Computed values

| Crystal | Symmetry | Functional | Magnetic moment per atom [Bohr magnetons per atom] |
|---|---|---|---|
| CoAu | No. 123 | DFT-PBE | 0.88 |
| MnNiAs2O6 | No. 160 | DFT-PBEsol | 0.50 |